In-Ga-Zn oxide (amorphous, 2:3:1 metal atomic ratio), O atom (bonded to 2 In and 2 Zn; 2.51 Å from the defect) at an O vacancy holding one H (charge +1; as H on metal; the missing O was bonded to 2 Ga and 1 Zn; nearest metals Ga at 1.7 Å, Ga at 1.7 Å, Zn at 2.6 Å, Ga at 3.5 Å and Zn at 3.5 Å)
functional: HSE06 on r²SCAN geometries
remark: such values missed their lab check; a learned potential made the glass; includes a lasting rearrangement of the glass
quadrupole coupling C_Q of ¹⁷O: 2.51 MHz

reaction Cu(dmap)2* → Cu(dmap)* + dmap* on Al-terminated θ-CuAl2(001) precovered with 10.9 O per nm², 1.83 nm² cell, dmap: 1-dimethylamino-2-propoxide
functional: RPBE//rev-vdW-DF2
remark: the layer has a lower arrangement that the search missed; the surface itself rearranges; the layer rearranges into a higher form than its reference, and a lower one may exist; the clean surface was searched harder than the layer; it binds differently on the clean surface; the clean surface's cell may differ in width; the clean surface's value is doubtful
energy of the transition state less that on the clean surface, both relative to the gas: 1.64 eV

reaction of H$_{3}$O⁺(aq) with the SiCN model cluster SiF$_{3}$-N(CH$_{3}$)$_{2}$ that hydrolyzes the Si–N bond, explicit solvation by 3 further H2O, 1 mol dm⁻³ etchant, by an associative mechanism
functional: r²SCAN-D4/SMD//B3LYP-D4
remark: this method missed its lab check; the change with temperature is unreliable; ωB97M-V's Si-N barriers are far below those from measured etch rates
log10 of the Eyring rate per bond in s⁻¹ (80 °C, 1 mol/L of etchant): 4.7
log10 of the Eyring rate per bond in s⁻¹ (160 °C, 1 mol/L of etchant): 4.9

amorphous In-Zn oxide (In:Zn = 2:1), In atom (bonded to 6 O; 2.03 Å from the defect) at an O vacancy (charge +2; the missing O was bonded to 3 In and 1 Zn; nearest metals In at 2.0 Å, Zn at 2.4 Å, In at 2.5 Å, In at 2.6 Å and Zn at 3.2 Å)
functional: r²SCAN
remark: such values missed their lab check, which had only other elements; a learned potential made the glass
quadrupole coupling C_Q of ¹¹⁵In: -107 MHz
field-gradient asymmetry η: 0.77

OH on S's site in free-standing monolayer SnS (puckered)
functional: r²SCAN+rVV10
most stable charge with Fermi level in mid gap: 1 e

clean Pt(111) single-crystal surface, ordered monolayer of the carboxylic acid C13H26O2 (R-COOH → RCOO* + ½ H2, R = dodecyl), surface density 3.75 molecules per nm², 1 in each cell
functional: rev-vdW-DF2
remark: this kind of calculation missed its lab check; such changes were mostly too negative
change in work function on coating: -1.85 eV

NH$_{2}$ on the hfac-covered Ir(211) surface (1.6 hfac nm⁻²), 1.82 nm² cell, hfac: hexafluoroacetylacetonate
functional: optB88-vdW//rev-vdW-DF2
remark: the same calculation in rev-vdW-DF2 missed its lab check on clean surfaces; the clean surface's cell may differ in width
change in adsorption energy from the clean surface (positive if weaker): -0.09 eV

AlF$_{3}$/α-AlF$_{3}$(01$\bar{1}$2) with one AlF$_{3}$ unit added, ligand transfer F* + Si(CH3)3(NMe2) → NMe2* + SiF(CH3)3, which hands NMe2 to the added Al atom (originally bonded to 5 F), 1.92 nm² surface cell
functional: r²SCAN+rVV10
remark: not checked against measurements
adsorption energy before reaction (negative if bound): -1.47 eV
reaction energy (from the separated reactants to the adsorbed products, before desorption): -0.78 eV
reaction energy (from the separated reactants to the separated products, in the surface's lowest form found): -0.75 eV